Calculated properties

According to r²SCAN+rVV10, an O vacancy near the interface of SiO₂ on the polar faces of GaN (3.0 Å into the amorphous SiO2 from interface 1, the Ga face, (0001), of GaN against SiO2, total charge 0, reaction: among the atoms of Si-Si + HF, a step that breaks Ga-F, Si-Si and O-H and forms Ga-H, Si-F and Si-F) (remark: one path at one site in one model; not checked against measurements) has an energy of the initial state relative to the neutral site alone and HF in the gas of -1.37 eV and an energy of the final state relative to the neutral site alone and HF in the gas of -2.55 eV. According to r²SCAN, a non-defective Hf-O bond near the HfO₂-on-Si(001) interface (1.7 Å into the amorphous HfO2 from interface 1, the upper (001) face of Si against HfO2, total charge 0, reaction: among the atoms of Hf-O + HF, a step that breaks Si-O, O-Hf, O-H and Hf-F and forms Si-F, O-H and O-Hf) (remark: one path at one site in one model; an end point may not be fully relaxed; not checked against measurements) has an energy of the initial state relative to the neutral site alone and HF in the gas of -0.88 eV and an energy of the final state relative to the neutral site alone and HF in the gas of 0.61 eV.